DFT results

crystal  case  functional  remark  vertical CTL (+4 → +5) referenced to the VBM of a-InGaZn4O7 [eV]  structural relaxation energy after vertical charging, q = +4 to q = +5 [eV]  mass-weighted displacement ΔQ between charge states +5 and +4 [amu^½ Å]
N on O's site near the interface of amorphous Al2O3 on amorphous InGaZn4O7  0.3 Å into the amorphous Al2O3 from interface 1, at a site bonded to 1 Al + 1 Ga + 2 Zn  HSE  one site in one model; the glass itself may hold the carrier; includes a wider rearrangement of the stack; not converged with the cell's size; an unsure charge correction; this method missed its lab check; includes rebonding  -0.50  1.33  10.0